Calculated properties

| formula | symmetry | system | theory | remark | result |
|---|---|---|---|---|---|
| ThNi2 | Cmmm | no spin | DFT-r2SCAN | - | density 10.67 g/cm³; cohesive energy 5.43 eV/atom; states at Fermi level 0.976 per eV per atom |
| Ag7Ba8TlTe8F8(102) | I-4m2, No. 119 | - | r2SCAN+rVV10 | perhaps lowered by a distortion | surface energy 0.52 J/m² |
| AlGa24Co11 | I4/mmm, No. 139 | - | DFT-r2SCAN | - | bulk modulus 122 GPa |
| AlFeCa3Si3O12 | Ia-3, No. 206 | - | r2SCAN+U | - | density 3.72 g/cm³; energy above competing phases 3 meV/atom |
| Ba4AsBr5 | Immm, No. 71 | neutral missing Br atom | r2SCAN+rVV10 | - | change of the net moment by a vacancy 1 μB |
| Zr4Co | I4/mmm | - | DFT-r2SCAN | - | calculated band gap 0.00 eV |
| Be8Ge8BiAs3P12 | C2, No. 5 | - | r2SCANh | - | calculated band gap 1.22 eV |
| ZrCu2Tl2Te4(001) | C2/m, No. 12 | - | r2SCAN+rVV10 | - | work function 3.49 eV |